1. tetragonal (P42/nmc) ZrO2 with Sn on 6.25% of the cation sites, clamped to the polar phase's (001) plane at -2% biaxial strain, in its own lowest orientation, one quasi-random Zr30Sn2O64 cell: r2SCAN+rVV10 effective coordination number (ECN) of Sn 5.5, average length of bonds to Sn 2.056 angstrom, effective coordination number (ECN) of Zr 6.5, average length of bonds to Zr 2.143 angstrom, effective coordination number (ECN) of O 3.2, average length of bonds to O 2.138 angstrom